hybrid DFT (HSE06) run on Ba₂AcBiO₆ [Fm3̄m, No. 225] finished: net magnetic moment = 0.00 μB/atom
DFT (r2SCAN) run on YbLuGa₄ [Imm2, No. 44] finished: net magnetic moment = 0.00 μB/atom
DFT (r2SCAN) run on Al₂CrSe₄ [I4/m, No. 87] (remark: the magnetic order is undecided) finished: net magnetic moment = 0.57 μB/atom
DFT (r2SCAN) run on ordered Pd₃Hg₀.₅Zn₀.₅ [P4/mmm, No. 123] finished: net magnetic moment = 0.00 μB/atom
r²SCAN+U run on Li₄CoTiO₆ [C2, No. 5] finished: net magnetic moment = 0.00 μB/atom
DFT (r2SCAN) run on Mn2Co2N [P4/mmm] finished: net magnetic moment = 2.12 μB/atom
DFT (r2SCAN) run on KYMgCl₆ [P312, No. 149] finished: net magnetic moment = 0.00 μB/atom
DFT (r2SCAN) run on Ba₂CrUO₆ [Fm3̄m, No. 225] finished: net magnetic moment = 0.00 μB/atom
DFT (r2SCAN) run on Cr₅SBr₈ [C2/m, No. 12] finished: net magnetic moment = 0.00 μB/atom
DFT (r2SCAN) run on CaIr₂In [Pmma, No. 51] finished: net magnetic moment = 0.00 μB/atom
r²SCAN+U run on Mn₂Cr₃MoO₈ [R3̄m, No. 166] (remark: the magnetic order is undecided) finished: net magnetic moment = 0.43 μB/atom
DFT (PBE) run on PaMn₂P₂ [Pnma, No. 62] finished: net magnetic moment = 0.00 μB/atom
DFT (r2SCAN) run on Ti₅Sb₃Se [P6₃/mcm, No. 193] (remark: the magnetic order is undecided) finished: net magnetic moment = 0.04 μB/atom
r²SCAN+D4 run on CPNCl₂ [P2₁, No. 4] finished: net magnetic moment = 0.00 μB/atom
r²SCAN+rVV10 run on CaCuI₃ [P3̄m1, No. 164] finished: net magnetic moment = 0.00 μB/atom
DFT (PBE) run on Cs₂ZrTe₃ [C2/m, No. 12] finished: net magnetic moment = 0.00 μB/atom
r²SCAN+U run on K₃Fe₂Cl₉ [C2, No. 5] finished: net magnetic moment = 0.00 μB/atom
r²SCAN+U run on Li₃Fe₂PdF₁₂ [Cmm2, No. 35] (remark: the magnetic order is undecided) finished: net magnetic moment = 0.06 μB/atom
DFT (r2SCAN) run on KLi₂BaTe₄ [I4mm, No. 107] finished: net magnetic moment = 0.00 μB/atom
DFT (r2SCAN) run on Mo3Se4 [P63/m] (remark: the magnetic order is undecided) finished: net magnetic moment = 0.20 μB/atom
r²SCAN+D4 run on GeF₂ (germanium difluoride) [P2₁2₁2₁, No. 19] finished: net magnetic moment = 0.00 μB/atom
r²SCAN+rVV10 run on shandite (Ni₃Pb₂S₂) finished: net magnetic moment = 0.00 μB/atom
r²SCAN+rVV10 run on Mo₂(OH)Cl₅ [Pm, No. 6] finished: net magnetic moment = 0.44 μB/atom
BEEF-vdW run on LaCrO₄F [Pnma, No. 62] finished: net magnetic moment = 0.00 μB/atom
r²SCANh run on hexagonal Li2O2 [P63/mmc] finished: net magnetic moment = 0.00 μB/atom
DFT (r2SCAN) run on NaLi6NbO6 [R-3m] finished: net magnetic moment = 0.00 μB/atom
DFT (r2SCAN) run on SrY₂O₄ (strontium yttrium oxide) [Pnma, No. 62] finished: net magnetic moment = 0.00 μB/atom
DFT (r2SCAN) run on TaCrGe [P-62m] finished: net magnetic moment = 0.77 μB/atom
optB86b-vdW run on Li(NH₃)Cl (lithium chloride monoammoniate) [P2₁, No. 4] finished: net magnetic moment = 0.00 μB/atom
DFT (r2SCAN) run on ScSnB₂ [P3m1, No. 156] finished: net magnetic moment = 0.00 μB/atom
DFT (r2SCAN) run on Mg₃Au [Pm3̄m, No. 221] finished: net magnetic moment = 0.00 μB/atom
r²SCAN+rVV10 run on AlH₃AsO₃(OH)₃ [R3, No. 146] finished: net magnetic moment = 0.00 μB/atom